| compound | space group | theory | shear modulus μ [GPa] | elastic modulus [GPa] |
|---|---|---|---|---|
| orthorhombic CuSe2 | - | r2SCAN | 27 | 72 |
| orthorhombic Hf2LaF11 | Ibam, orthorhombic | r2SCAN | 45 | 116 |
| Mg3Au2Sn | P4/mmm | r2SCAN | 17 | 48 |
| orthorhombic Zn3LaAs3 | Pnma, orthorhombic | r²SCAN+D4 | 41 | 104 |
| Sc2CF2 | P-3m1 | r²SCAN+rVV10 | 64 | 155 |
| monoclinic Cd2Si2As3P | C2, monoclinic | r²SCAN+D4 | 37 | 94 |
| Cu3Au-type ZnPt3 | - | r2SCAN | 73 | 198 |
| rhombohedral BiLi5 | R-3m, rhombohedral | r2SCAN | 17 | 40 |
| Ba8AuSb5 | I-4 | r²SCAN+rVV10 | 17 | 43 |
| tetragonal Zn6CuMn | P4/mmm, tetragonal | r2SCAN | 39 | 104 |
| PdCrW2O8 | Cmmm | r2SCAN | 90 | 237 |
| monoclinic V5CuO12 | C2/m, monoclinic | r²SCAN+U | 61 | 154 |
| Tm2Ir2Cu | Immm | r2SCAN | 44 | 120 |
| tetragonal AgDyTe2 | P-42_1m, tetragonal | r²SCAN+rVV10 | 24 | 61 |
| Hf4CO | P21/c | PBEsol | 106 | 265 |
| orthorhombic CaNaAsO4 | Cmcm, orthorhombic | r2SCAN | 39 | 101 |